At the r2SCAN on r2SCAN+rVV10 geometries level, a Cl atom (bonded to Ge, and to Hf of the surface) of intact adsorbed GeCl4 on (-111)-oriented monoclinic HfO2 after surface hydroxylation (2.3 × 10¹⁴ terminal and 2.3 × 10¹⁴ bridging OH groups/cm²) (adsorption density 0.76 nm⁻²) (remark: at best metastable, as a reacted form is lower) shows a net Bader charge of the chlorine atom in the ground state of -0.60 e, a Q_Bader of Cl (final state, incl. core-hole charge) of 0.04 e and a gain in QTAIM electron population of the adsorbate due to the core hole (exaggerates the charge transfer) of 0.23.